Calculated properties

Compound & Space group & System & Method & Remark & Result & experiment \\
\hline
zirconium tin sulfide (ZrSn$_2$S$_6$) & C2/m & 2D sheet, thickness 1 layer & PBE+D3(BJ) & - & direction-averaged hole mass m$_h$ (harmonic mean) 0.349 mₑ & - \\
cubic zinc monoselenide & - & (110) facet, 12.0 Å thin film & DFT-PBE & - & surface energy γ 0.32 J/m^2 & surface energy 0.6 J/m² ((110) face, fracture energy, fracture experiments) \\
CsCl-type rubidium iodide & - & (110) facet, 15.4 Å thin film & PBE+D4 & - & E$_{vac}$ − E$_{VBM}$ 4.93 eV & RbI (Fm-3m): ionisation energy 7.3 eV (photoemission threshold) \\
Al$_2$In$_3$P$_3$As$_2$ & R3m & - & MACE-MPA-0 (machine-learned potential) & - & formation enthalpy -0.33 eV/atom & - \\
yttrium scandium indium nitride (Y$_2$ScInN$_4$) & C2/m & (010) facet, 6.7 Å thin film & DFT-PBEsol & - & E$_{vac}$ − E$_{CBM}$ 2.86 eV & - \\
Ge$_2$SbGaTe$_5$ & P3m1 & Mg$_\text{Ga}$, substituted fraction x = 1/4 & rev-vdW-DF2 & - & cell parameter a 4.201 Å; lattice constant c 16.78 Å; average distance from the dopant site to its 6 nearest neighbors 2.948 Å; relative change in volume per atom 0.743 % & - \\
L12 InPt$_3$ & - & Ag$_\text{In}$, substituted fraction x = 1/8 & optB88-vdW & doubtful: it includes the strain energy of another functional's geometry & substitution energy E$_{sub}$ 1.68 eV & - \\
M'-type lutetium orthotantalate & - & - & DFT-PBE & doubtful: it includes the strain energy of another functional's geometry & formation enthalpy -3.28 eV/atom & - \\